Computed values

Al2O3 (amorphous, 7.2 surface F per nm²), C atom (bonded to 2 F and C; C-F 1.30 Å, C-C 1.34 Å) of intact adsorbed hexafluorobutadiene, adsorption density 0.90 nm⁻²
functional: r2SCAN ΔSCF on r2SCAN+rVV10 geometries
remark: its lab check passed, but had no case like this; one small patch, and a learned potential made the glass; the surface is metastable, as it has a lower form
C 1s core-level binding energy (CLBE, from the surface's pre-adsorption vacuum level, aligned to one measured peak): 296.44 eV

α-cristobalite SiO2(101) with 4.9 NH2 per nm², C atom (in C4H10AlO; bonded to 3 H and C; one of 2 alike) of the adsorbed product of the step N-H* + AlMe2(OiPr) → N-AlMe(OiPr)* + CH4, coverage 0.61 per nm²
functional: r2SCAN ΔSCF on r2SCAN+rVV10 geometries
remark: its lab check passed, but had no case like this; one of several forms of this termination; the surface is metastable, as it has a lower form; the product may have lower forms
C 1s core-level binding energy (CLBE, from the surface's pre-adsorption vacuum level, aligned to one measured peak): 288.65 eV

hydroxylated monoclinic HfO2(001), with 7.6 bridging OH per nm², C atom (bonded to 3 H and C) of intact adsorbed acetic acid, coverage 0.95 per nm²
functional: r2SCAN ΔSCF on r2SCAN+rVV10 geometries
remark: its lab check passed, but had no case like this; at best metastable, as a reacted form is lower
C 1s core-level binding energy (CLBE, from the surface's pre-adsorption vacuum level, aligned to one measured peak): 291.17 eV

bare (0001) β-Si3N4, C atom (bonded to H, 2 C and Zr) of intact adsorbed ZrCp(NMe2)3, adsorption density 0.67 nm⁻²
functional: PBEsol ΔSCF on r2SCAN+rVV10 geometries
remark: its lab check passed, but had no case like this; the surface is metastable, as it has a lower form; partly dissociated, with a bond stretched by over 18%
C 1s core-level binding energy (CLBE, from the surface's pre-adsorption vacuum level, aligned to one measured peak): 289.32 eV